We ran transition-state theory on HSE06-D3(BJ)//r²SCAN+rVV10 on the reaction C2H5O* + H2 → EtOH + H* at a full inhibitor layer of ethanol (bound by EtOH + OH* → C2H5O* + H2O; 5.4 per nm²) on amorphous Al2O3 with 7.2 OH per nm² (1.11 nm² cell, gas at 10 Pa) (remark: r2SCAN+rVV10 missed its lab check on layers' densities and losses; one patch of a glass that a learned potential made; the loss may only thin the layer; the reference surface relaxed to a lower form; the slab has a lower form) and found that its common logarithm of the net per-site reaction rate in s⁻¹ at 150 °C, competition from other reactions ignored is -15.8, its common logarithm of the net per-site reaction rate in s⁻¹ at 250 °C, competition from other reactions ignored is -11.9, its common logarithm of the net per-site reaction rate in s⁻¹ at 350 °C, competition from other reactions ignored is -9.5 and its common logarithm of the net per-site reaction rate in s⁻¹ at 450 °C, competition from other reactions ignored is -7.9.
We ran transition-state theory on r²SCAN+rVV10 on the reaction O-H* + HfCl4 → O-HfCl3* + HCl on α-cristobalite SiO2(101) with 4.9 Q³ silanols per nm² (surface cell area 1.63 nm², p = 10 Pa) (remark: this method missed its lab check on sticking probabilities; a higher saddle may lie on the way) and found that its common logarithm of the net per-site reaction rate in s⁻¹ at 150 °C, competition from other reactions ignored is 4.2, its common logarithm of the net per-site reaction rate in s⁻¹ at 250 °C, competition from other reactions ignored is 4.1, its common logarithm of the net per-site reaction rate in s⁻¹ at 350 °C, competition from other reactions ignored is 4.1 and its common logarithm of the net per-site reaction rate in s⁻¹ at 450 °C, competition from other reactions ignored is 4.0.
We ran transition-state theory on rev-vdW-DF2//r²SCAN+rVV10 on the reaction Ta(NtBu)(NMe2)3 → C10H26N4Ta* + H* (by C-H scission; Ta(NtBu)(NMe2)3 = (tert-butylimido)tris(dimethylamido)tantalum) on clean ruthenium (0001) surface (surface cell area 1.01 nm², p = 10 Pa) (remark: this method missed its lab check on sticking probabilities; crowded by its periodic images; with estimated vibrations) and found that its common logarithm of the net per-site reaction rate in s⁻¹ at 150 °C, competition from other reactions ignored is 4.1, its common logarithm of the net per-site reaction rate in s⁻¹ at 250 °C, competition from other reactions ignored is 4.1, its common logarithm of the net per-site reaction rate in s⁻¹ at 350 °C, competition from other reactions ignored is 4.0 and its common logarithm of the net per-site reaction rate in s⁻¹ at 450 °C, competition from other reactions ignored is 4.0.
When the reaction Mo(NMe2)4 → Mo(NMe2)3* + NMe2* (Mo(NMe2)4 = tetrakis(dimethylamido)molybdenum) at a full inhibitor layer of acetylacetone (enol) (bound by Hacac → C5H7O2* + ½ H2; 2.7 per nm²) on clean tungsten (110) surface (surface cell area 1.48 nm², p = 10 Pa) is calculated with transition-state theory on rev-vdW-DF2//r²SCAN+rVV10 (remark: not checked against measurements; a structure isn't fully relaxed; from a constrained structure, not a true saddle; its electronic state is in doubt; the final products' energy is unknown; the inhibitors move aside, over an unknown barrier; with estimated vibrations), the common logarithm of the net per-site reaction rate in s⁻¹ at 150 °C, competition from other reactions ignored is -68.6, the common logarithm of the net per-site reaction rate in s⁻¹ at 250 °C, competition from other reactions ignored is -56.7 and the common logarithm of the net per-site reaction rate in s⁻¹ at 350 °C, competition from other reactions ignored is -48.5.